HSE06-D3(BJ)//r2SCAN+rVV10 predicts that the reaction [C4H9S]* + HfCl4 → Cl* + [C4H9S]HfCl3 at a full inhibitor layer of butanethiol (bound by BuSH + OH* → C4H9S* + H2O; 2.7 per nm²) on a-TiO₂ (4.1 OH/nm²) (surface cell area 1.46 nm²) (remark: not checked against measurements; one patch of a glass that a learned potential made) has an overall reaction energy, separated reactants to separated products of 0.61 eV.

r2SCAN ΔSCF gives Pt on Zr's site in monoclinic ZrO2 (P21/c) (charge -2, atom: O with 3 Zr at 2.04 to 2.16 Å, 3.1 Å from the defect) (remark: such values missed their lab check) an O 1s core-level shift relative to the same site in the perfect crystal of -1.09 eV, a ΔEB(O 1s) relative to the perfect-crystal O site average of -0.86 eV, an initial-state contribution to the O 1s core-level shift relative to the same site in the perfect crystal of -1.01 eV and a final-state contribution to the O 1s core-level shift relative to the same site in the perfect crystal of -0.08 eV.

ωB97M-V/SMD//B3LYP-D4 gives the aqueous cleavage of the Si-O bond of Si(OH)2F-OSiH3 (a cluster model of SiO2) by H3PO4 (3 further explicit waters, etchant at 1 mol/L, associative path) (remark: this method missed its lab check) an activation free energy at 25 °C (largest rise from the reactants or any earlier minimum) of 70.2 kJ mol⁻¹, a log10 of the Eyring rate constant per bond (s⁻¹) at 25 °C and 1 M etchant of 0.5 and a common logarithm of the per-bond second-order rate constant k2 in L mol⁻¹ s⁻¹ (Eyring theory, 25 °C, infinite dilution) of 0.5.

ωB97M(2)//PBE0-D3(BJ) predicts that the gas-phase reaction SiMe3(OiPr) → SiMe3(OH) + propene (remark: not checked against measurements) has a reaction enthalpy ΔHr at T = 298 K of 63.9 kJ mol⁻¹.

PBEsol + Boltzmann transport with a constant mean free path predicts that HfSiTe (P4/nmm) (r2SCAN structure) (remark: the same calculation in r2SCAN missed its lab check; without dispersion, so weakly bound layers or chains may lie too far apart; so anisotropic that a polycrystal's value can lie far from the mean) has a normal Hall coefficient at 295 K (low field along a, negative for n-type conduction) of -10.1 ×10⁻¹⁰ m³/C, a low-field ordinary Hall coefficient RH at 295 K for B ∥ c of 0.717 ×10⁻¹⁰ m³/C and a directionally averaged low-field Hall coefficient R0 at T = 295 K of -6.52 ×10⁻¹⁰ m³/C.

DD-RSH-CAM predicts that the Sr_Hf defect in monoclinic hafnium oxide (P2₁/c, no. 14) has a transition level ε(2+/+) measured from the VBM of 0.66 eV, a transition level ε(2+/+) measured down from the CBM of 6.12 eV, a transition level ε(+/0) measured from the VBM of 1.38 eV, a transition level ε(+/0) measured down from the CBM of 5.40 eV, a transition level ε(0/2−) measured from the VBM of 1.95 eV and a transition level ε(0/2−) measured down from the CBM of 4.84 eV.

LAK + Boltzmann transport predicts that MnP-type NiSi(010) capped with a thin melt-quenched Si₃N₄ layer (layer atom density 49 per nm², sample mean (N = 2), simulation cell area 114 Å²) (remark: the same calculation in r2SCAN missed its lab check on pure metals; a learned potential made the layer) has a diffuse scattering fraction 1 - p (0 for specular scattering) of 0.887, a surface-scattering contribution to the resistivity–thickness product per surface, thick-film limit, averaged over current directions of 19.29 μΩ cm nm, a one surface's contribution to (ρ − ρ0)d in a thick film with current along [100] of 14.88 μΩ cm nm and a one surface's contribution to (ρ − ρ0)d in a thick film with current along [001] of 23.71 μΩ cm nm.

r2SCAN with a full core hole predicts that an O atom (of a hydroxyl; neighbours Zn at 1.92 Å (which has 4 O), Zn at 1.99 Å (5 O); H at 0.964 Å; 0.96 Å from the defect) at interstitial H (charge +1; as a hydroxyl; nearest metals Zn at 2.4 Å, Zn at 2.5 Å, Zn at 2.7 Å, Ga at 3.1 Å and Ga at 3.1 Å) in a-InGaZnO (In:Ga:Zn = 1:2:1) (broadened by 1 eV, energy scale aligned to the experimental peak of ZnO) (remark: not checked against measurements; a learned potential made the glass) has an oxygen K-edge photoabsorption cross section at peak 1 of 2 of 1.23 Mb and a cross section at the 2nd of 2 maxima in the O K-edge NEXAFS of 0.71 Mb.